First-principles data

r²SCAN gives an O atom (bonded to 3 In and 1 Zn at 2.01 to 2.19 Å) in a-InGaZnO4 model prepared by cooling at 270 K/ps (pristine structure from quench run 3) (remark: such values missed their lab check; a learned potential made the glass; the sign means little, as η is near 1) an electric quadrupole coupling constant C_Q of the O-17 nucleus of -2.55 MHz and a quadrupolar asymmetry of 0.90.